Calculated properties

We ran r2SCAN on neutral indium on the palladium site (In<sub>Pd</sub>) (site 3 of 5) in InPd<sub>12</sub>Sb<sub>3</sub> (space group #123) (simulation box of 32 atoms) and found that its electronic density of states near the Fermi level (within about 0.4 eV) is 0.502 states/eV per atom.
We ran TASK on Mg3PtAu2 (space group P4/mmm) and found that its electronic density of states near the Fermi level (within about 0.2 eV) is 0.276 states/eV per atom.
We ran vdW-DF-C09 on double perovskite IrLa<sub>2</sub>O<sub>6</sub>Zn(010) surface (11.5 Å thick film) (remark: doubtful: it includes the strain energy of another functional's geometry) and found that its surface energy γ is 1.71 J/m2.
We ran PET-MAD-S 1.6+D3(BJ) (machine-learned potential) on HgVO3 (space group P-1) and found that its isotropic shear modulus μ (Hill approximation) is 23.50 GPa, its VRH-averaged elastic modulus E is 61.42 GPa and its ν<sub>VRH</sub> is 0.307.
We ran PBEsol+D3(BJ) on a slab model of the (010) surface of ordered GaP<sub>0.5</sub>Sb<sub>0.5</sub> (~7 Å slab cut parallel to the {11-20} planes of the hexagonal parent structure) (remark: doubtful) and found that its electronic density of states near the Fermi level (within about 0.2 eV) is 0.378 states/eV per atom.
When zinc substituting for palladium (Zn<sub>Pd</sub>) in orthorhombic PdSi (1 out of 16) is calculated with HSE06, the electronic density of states near the Fermi level (within about 0.4 eV) is 0.237 states/eV per atom.
When TaTi<sub>4</sub>W<sub>13</sub> (space group #156) (dopants close together) is calculated with HSE06, the electronic density of states near the Fermi level (within about 0.4 eV) is 0.628 states/eV per atom.
We ran r2SCAN on the (010) surface of DyTaO4 (space group P2/c) (5.4 Å film) (remark: not the ground state) and found that its E<sub>vac</sub> − E<sub>CBM</sub> is 5.23 eV.
When Ag<sub>2</sub>Zr(100) surface (space group #139) (5.3 Å thick film) is calculated with HSE06 (remark: doubtful: it includes the strain energy of another functional's geometry), the surface energy γ is 1.53 J/m2.
We ran PBEsol+DMFT on Co<sub>4</sub>Pd(11-20) surface (space group #166) (5.1 Å thick film) and found that its largest paramagnetic-state d-shell local moment at long times is 1.591 μ_B, its maximum short-time (τ = 0) d-shell moment is 1.882 μ_B and its QP mass enhancement is 3.734.
When lithium substituting for palladium (Li<sub>Pd</sub>) (next to 4 Mo and 8 Pd) in MgMoPd<sub>6</sub> (space group #123) (1 out of 24) is calculated with r2SCAN, the substitution energy is 0.21 eV.
We ran HSE06 on a neutral Sc vacancy in ScAgZn2 (space group F-43m) (32-atom cell, from the pure elements) (remark: doubtful: it includes the strain energy of another functional's geometry) and found that its E<sub>f</sub> is 0.68 eV.
When Hf<sub>3</sub>O<sub>12</sub>Y<sub>4</sub> (space group #2) is calculated with r²SCAN-L (remark: doubtful), the hole conductivity effective mass (directional harmonic mean) is 2.094 m0.
When BaMg<sub>2</sub>N<sub>2</sub>O<sub>8</sub> (space group #147) is calculated with HSE06, the computed band gap is 6.57 eV.
When Sb2Se3 (Pnma) is measured, the electron affinity is 4.15 eV. We ran SOGGA on Sb<sub>2</sub>Se<sub>3</sub>(010) surface (space group #11) (4.0 Å thick film) and found that its E<sub>vac</sub> − E<sub>CBM</sub> is 3.68 eV.
When In<sub>2</sub>Ni<sub>6</sub>SbSn (space group #187) is calculated with HSE06 (remark: doubtful: it includes the strain energy of another functional's geometry), the E<sub>form</sub> is -0.17 eV atom⁻¹.
When a neutral S vacancy (next to 1 Hf and 2 V) in a sheet of HfVS2Se2 (36-atom cell) is calculated with LDA (remark: doubtful), the workfunction is 5.53 eV.
When CuFe<sub>2</sub>Pd<sub>6</sub>(010) surface (space group #69) (10.9 Å thick film) is calculated with HSE06, the computed band gap is 0.00 eV.
We ran r2SCAN on ordered CdS<sub>0.5</sub>Te<sub>0.5</sub> (space group #31) and found that its unit-cell parameter a is 4.398 Å, its lattice constant b is 8.832 Å and its c lattice constant is 6.157 Å.
When neutral selenium on the molybdenum site (Se<sub>Mo</sub>) (next to 6 S) in Mo<sub>3</sub>NbS<sub>7</sub>Se (space group #6) (simulation box of 24 atoms) is calculated with r²SCAN+D3(BJ), the average outward displacement of the defect's nearest neighbors is 0.130 Å and the maximum host-atom displacement is 0.199 Å.
We ran HISS on Hg<sub>2</sub>MgSTe<sub>2</sub> (space group #1) and found that its isotropic shear modulus μ (Hill approximation) is 16.94 GPa, its VRH-averaged elastic modulus E is 45.41 GPa, its ν<sub>VRH</sub> is 0.341, its polycrystalline P-wave velocity is 3.304 km/s, its polycrystalline transverse sound velocity is 1.624 km/s and its θ<sub>D</sub> from elastic constants is 173.3 K.
When a neutral missing beryllium atom (v<sub>Be</sub>) (site 1 of 2) in Be<sub>2</sub>Ru (space group #194) (simulation box of 36 atoms) is calculated with M11-L, the electronic density of states near the Fermi level (within about 0.4 eV) is 0.672 states/eV per atom.
We ran GAM on a neutral nitrogen interstitial defect (N<sub>i</sub>) in Fe<sub>7</sub>Pt (space group #229) (simulation box of 32 atoms) and found that its electronic density of states near the Fermi level (within about 0.4 eV) is 0.641 states/eV per atom, its spin polarization near the Fermi level is -51.52 %, its net μ<sub>spin</sub> per cell is 80.79 μ_B and its maximum local spin moment is 2.877 μ_B.
When GePt<sub>2</sub>SiZr<sub>2</sub> (space group #160) is calculated with MACE-MPA-0 (machine-learned potential), the K<sub>0</sub> is 173 GPa.